Q: What does DFT-r2SCAN give for a pair of substitutional Ag and P atoms on the Cu sublattice of Cu [No. 225] (separated by 2.68 Å, their lattice sites by 2.53 Å, 4 host atoms adjacent to both, 108-site supercell)?
A: The nearest P–Cu separation is 2.41 angstrom and the off-centre shift of phosphorus relative to its lattice site is 0.16 angstrom.